DFT results

| crystal | space group | system | theory | remark | electron affinity (EA) [eV] |
|---|---|---|---|---|---|
| LaNbO₄ | I4₁/a | (001) slab, 11.7 Å film | DFT (LDA) | - | 3.44 |
| TlSe | I4/mcm | (101) surface, 7.8 Å film | HSE03 | doubtful: the cells may differ in a second way, such as a distortion that only some of them made, so their differences needn't come from the stated change | 4.08 |